- Al5As6Ga [Cm, No. 8], +2% uniaxial strain along [100], other dimensions held: PBE mean nearest-neighbour (NN) spacing 2.492 Å, d_min(Ga–first shell) 2.506 Å, distance from gallium to the furthest atom in its first coordination sphere 2.532 Å